crystal; space group; case; functional; N(E) within ~0.2 eV of EF [states/eV per atom]; average electron speed at the Fermi level [10⁵ m/s]
CuGaIrPd; F-43m; at 2.5 GPa; HSE12s; 0.257; 7.656